Simulation summary

At the r²SCAN+rVV10 level, melt-quenched amorphous Ge–Si–La–Te–O (19.3 at.% Ge, 4.7 at.% Si, 3.4 at.% La, 6.4 at.% Te and 66.1 at.% O) (remark: a learned potential made the glass) shows a density of 4.341 g cm⁻³, an E of 60.0 GPa, a mean cationic coordination number ⟨CN⟩ of 4.45, a bond length (mean) of 1.904 angstrom and a formation energy of -1.96 eV per atom.

According to r²SCAN+rVV10, melt-quenched amorphous La–Hf–Mg–O (31.2 at.% La, 4.4 at.% Hf, 4.4 at.% Mg and 60 at.% O) (remark: a learned potential made the glass) has a density of 6.335 g cm⁻³, an E of 83.6 GPa, a mean cationic coordination number ⟨CN⟩ of 6.18, a bond length (mean) of 2.390 angstrom and a formation energy of -3.60 eV per atom.

At the r²SCAN+rVV10 level, melt-quenched amorphous La–Al–O (24.4 at.% La, 15.6 at.% Al and 60 at.% O) (remark: a learned potential made the glass) shows a density of 5.299 g cm⁻³, an E of 83.1 GPa, a mean cationic coordination number ⟨CN⟩ of 5.75, a bond length (mean) of 2.280 angstrom and a formation energy of -3.54 eV per atom.

At the r²SCAN+rVV10 level, melt-quenched amorphous Hf–Si–O (27.3 at.% Hf, 6 at.% Si and 66.7 at.% O) (remark: a learned potential made the glass) shows a density of 8.185 g cm⁻³, an E of 132 GPa, a mean cationic coordination number ⟨CN⟩ of 5.86, a bond length (mean) of 2.041 angstrom and a formation energy of -3.58 eV per atom.

At the r²SCAN+rVV10 level, melt-quenched amorphous Si–B–O (20.5 at.% Si, 15.4 at.% B and 64.1 at.% O) (remark: a learned potential made the glass) shows a density of 2.032 g cm⁻³, an E of 43.5 GPa, a mean cationic coordination number ⟨CN⟩ of 3.56, a bond length (mean) of 1.527 angstrom and a formation energy of -2.79 eV per atom.

At the r2SCAN level, a-FeCoTaMo (atomic ratio Fe:Co:Ta:Mo = 57:21:12:10) (remark: a learned potential made the glass) shows a density of 9.762 g cm⁻³, a mean coordination number ⟨r⟩ of 12.7, a bond length (mean) of 2.646 angstrom and a formation energy of 0.148 eV per atom.

At the r²SCAN+rVV10 level, amorphous Ge34Sb27Se39 (remark: a learned potential made the glass) shows a density of 5.198 g cm⁻³, an E of 31.5 GPa, a mean coordination number ⟨r⟩ of 3.00, a bond length (mean) of 2.586 angstrom and a formation energy of -0.0522 eV per atom.

According to r2SCAN, a-CuY (atomic ratio Cu:Y = 62:38) (remark: a learned potential made the glass) has a density of 6.384 g cm⁻³, a mean coordination number ⟨r⟩ of 11.5, a bond length (mean) of 2.956 angstrom and a formation energy of -0.165 eV per atom.

At the r²SCAN+rVV10 level, amorphous Zn46Sn23Al17W14 oxide (remark: a learned potential made the glass) shows a density of 5.821 g cm⁻³, an E of 94.2 GPa, a mean cationic coordination number ⟨CN⟩ of 4.83, a bond length (mean) of 1.961 angstrom and a formation energy of -2.02 eV per atom.

At the r²SCAN+rVV10 level, melt-quenched amorphous GeAsSe (atomic ratio Ge:As:Se = 9:30:61) (remark: a learned potential made the glass) shows a density of 4.335 g cm⁻³, an E of 14.8 GPa, a mean coordination number ⟨r⟩ of 2.49, a bond length (mean) of 2.416 angstrom and a formation energy of -0.0831 eV per atom.

According to r²SCAN+rVV10, melt-quenched amorphous Sn–In–Zn–W–O (14.2 at.% Sn, 11.2 at.% In, 9.4 at.% Zn, 2.6 at.% W and 62.5 at.% O) (remark: a learned potential made the glass) has a density of 6.557 g cm⁻³, an E of 106 GPa, a mean cationic coordination number ⟨CN⟩ of 5.49, a bond length (mean) of 2.074 angstrom and a formation energy of -1.78 eV per atom.

At the r²SCAN+rVV10 level, melt-quenched amorphous Hf–Zr–Ta–O (25.6 at.% Hf, 3.9 at.% Zr, 3.3 at.% Ta and 67.2 at.% O) (remark: a learned potential made the glass) shows a density of 8.875 g cm⁻³, an E of 151 GPa, a mean cationic coordination number ⟨CN⟩ of 6.43, a bond length (mean) of 2.103 angstrom and a formation energy of -3.64 eV per atom.